Zn3SeS2 in Cc, no. 9 by r2SCAN => E_f -0.93 eV atom⁻¹
W4MoO12 in I4/mmm by r2SCAN => E_f -2.08 eV atom⁻¹
o-ytterbium manganite by HSE06 => E_f -2.66 eV atom⁻¹
Li2CdSiS4 in Pmn21, no. 31 by HSE06 => E_f -1.10 eV atom⁻¹
CoNiPt2 in P4/mmm, no. 123 by r2SCAN => E_f -0.13 eV atom⁻¹
ZrCoBi in F-43m, no. 216 by r2SCAN+rVV10 => E_f -0.44 eV atom⁻¹
gamma-lithium beryllium silicate by r2SCAN => E_f -2.82 eV atom⁻¹
wurtzite HgS in P63mc by PBEsol => E_f -0.18 eV atom⁻¹; vs observed: HgS (α (cinnabar), P3121): formation enthalpy = -58.2 kJ/mol (298 K)
Ba2CuScO4 in P4/mmm by r2SCAN => E_f -2.80 eV atom⁻¹
half-Heusler ZrPtSn by HSE06 => E_f -1.22 eV atom⁻¹
Ta2O5 in C2 by r2SCAN => E_f -2.68 eV atom⁻¹; vs observed: Ta2O5 (phase not stated): formation enthalpy = -486 kcal/mol (298 K)
Cs3Sb2Br9 in P-3m1 by r2SCAN+rVV10 => E_f -1.35 eV atom⁻¹